DFT results

V_Ir⁰ in IrNiCu₂Al₄ (space group #35) (relative to the pure elements, supercell of 32 atoms) was studied in PBEsol, where its defect formation energy equals 2.90 eV.
V_Cl⁰ (site 2 of 2) in KNa₂LaCl₆ (space group #146) (relative to the pure elements, supercell of 30 atoms) was studied in MACE-MPA-0 (machine-learned potential), where its defect formation energy equals 3.60 eV.
Within mBEEF, Pd_Sc⁰ in Sc₃Pd₂In₄ (space group #174) (relative to the pure elements, supercell of 27 atoms) (remark: doubtful: it includes the strain energy of another functional's geometry) is found to have a defect formation energy of 1.57 eV.
Within PET-OMat-S (machine-learned potential), Sb_Ag⁰ in Cs₃KAg₂Sb₂ (space group #6) (relative to the pure elements, supercell of 32 atoms) is found to have a defect formation energy of 0.36 eV.